stibnite (S$_{3}$Sb$_{2}$), chromium dopant on an antimony site, on the 4c site with 5 S neighbours at a mean 2.70 Å; r²SCAN+rVV10; r$_{min}$(Cr–S), charge state q = 0 2.31 angstrom; off-center displacement of Cr (charge state 0) 0.32 angstrom; r$_{min}$(Cr–S), charge state q = -1 2.48 angstrom; off-center displacement of Cr (charge state -1) 0.32 angstrom; r$_{min}$(Cr–S), charge state q = -3 2.48 angstrom; off-center displacement of Cr (charge state -3) 0.33 angstrom